Calculated properties

With r2SCAN+rVV10, we obtain for monoclinic La₄GePSe₂ (P2/m) an ε_2 at 0.5 eV excluding the intraband (Drude) term of 1.7, an ε_2 at 0.75 eV excluding the intraband (Drude) term of 1.1, an ε_2 at 1 eV excluding the intraband (Drude) term of 2.4, an ε_2 at 1.25 eV excluding the intraband (Drude) term of 6.2, an ε_2 at 1.5 eV excluding the intraband (Drude) term of 6.9 and an ε_2 at 2 eV excluding the intraband (Drude) term of 5.4.
With r2SCAN, we obtain for tetragonal YRh₂Ga (P4/mmm) an ε_2 at 0.5 eV excluding the intraband (Drude) term of 11, an ε_2 at 0.75 eV excluding the intraband (Drude) term of 20, an ε_2 at 1 eV excluding the intraband (Drude) term of 38, an ε_2 at 1.25 eV excluding the intraband (Drude) term of 51, an ε_2 at 1.5 eV excluding the intraband (Drude) term of 30 and an ε_2 at 2 eV excluding the intraband (Drude) term of 21.
With r2SCAN, we obtain for orthorhombic Ba₃Pt₂Ga₂ (Immm) an ε_2 at 0.5 eV excluding the intraband (Drude) term of 43, an ε_2 at 0.75 eV excluding the intraband (Drude) term of 27, an ε_2 at 1 eV excluding the intraband (Drude) term of 21, an ε_2 at 1.25 eV excluding the intraband (Drude) term of 22, an ε_2 at 1.5 eV excluding the intraband (Drude) term of 18 and an ε_2 at 2 eV excluding the intraband (Drude) term of 11.
Calculations on tetragonal Mn₂CuGa₄ (I4/mmm) with r2SCAN yield an ε_2 at 3 eV excluding the intraband (Drude) term of 12 and an ε_2 at 5 eV excluding the intraband (Drude) term of 13.
Calculations on cubic LaAuZnIn (F4̄3m) with r2SCAN yield an ε_2 at 0.5 eV excluding the intraband (Drude) term of 22, an ε_2 at 0.75 eV excluding the intraband (Drude) term of 30, an ε_2 at 1 eV excluding the intraband (Drude) term of 36, an ε_2 at 1.25 eV excluding the intraband (Drude) term of 45, an ε_2 at 1.5 eV excluding the intraband (Drude) term of 33 and an ε_2 at 2 eV excluding the intraband (Drude) term of 12.
Calculations on cubic GdCu₅ (F4̄3m) with r2SCAN yield an ε_2 at 3 eV excluding the intraband (Drude) term of 9.9 and an ε_2 at 5 eV excluding the intraband (Drude) term of 8.5.
Calculations on tetragonal Y₂MnInC (P4/mmm) with r2SCAN yield an ε_2 at 0.5 eV excluding the intraband (Drude) term of 8.1, an ε_2 at 0.75 eV excluding the intraband (Drude) term of 13, an ε_2 at 1 eV excluding the intraband (Drude) term of 25, an ε_2 at 1.25 eV excluding the intraband (Drude) term of 23, an ε_2 at 1.5 eV excluding the intraband (Drude) term of 18 and an ε_2 at 2 eV excluding the intraband (Drude) term of 17.
Calculations on MnSn (P6/mmm) with r2SCAN yield an ε_2 at 0.5 eV excluding the intraband (Drude) term of 58, an ε_2 at 0.75 eV excluding the intraband (Drude) term of 48, an ε_2 at 1 eV excluding the intraband (Drude) term of 40, an ε_2 at 1.25 eV excluding the intraband (Drude) term of 35, an ε_2 at 1.5 eV excluding the intraband (Drude) term of 28 and an ε_2 at 2 eV excluding the intraband (Drude) term of 21.
Calculations on BaMg6Sn4 (P-6m2) with r2SCAN yield an ε_2 at 0.5 eV excluding the intraband (Drude) term of 24, an ε_2 at 0.75 eV excluding the intraband (Drude) term of 36, an ε_2 at 1 eV excluding the intraband (Drude) term of 26, an ε_2 at 1.25 eV excluding the intraband (Drude) term of 18, an ε_2 at 1.5 eV excluding the intraband (Drude) term of 15 and an ε_2 at 2 eV excluding the intraband (Drude) term of 27.
With r2SCAN, we obtain for cubic BaPdZn (P2₁3) an ε_2 at 0.5 eV excluding the intraband (Drude) term of 80, an ε_2 at 0.75 eV excluding the intraband (Drude) term of 31, an ε_2 at 1 eV excluding the intraband (Drude) term of 14, an ε_2 at 1.25 eV excluding the intraband (Drude) term of 19, an ε_2 at 1.5 eV excluding the intraband (Drude) term of 18 and an ε_2 at 2 eV excluding the intraband (Drude) term of 13.
Calculations on cubic La₃Rh₄Ga₄ (I4̄3m) with r2SCAN yield an ε_2 at 0.5 eV excluding the intraband (Drude) term of 73, an ε_2 at 0.75 eV excluding the intraband (Drude) term of 34, an ε_2 at 1 eV excluding the intraband (Drude) term of 27, an ε_2 at 1.25 eV excluding the intraband (Drude) term of 19, an ε_2 at 1.5 eV excluding the intraband (Drude) term of 21 and an ε_2 at 2 eV excluding the intraband (Drude) term of 15.
With r2SCAN, we obtain for monoclinic Y₄Ni₃C₅ (C2/m) an ε_2 at 3 eV excluding the intraband (Drude) term of 8.8 and an ε_2 at 5 eV excluding the intraband (Drude) term of 6.0.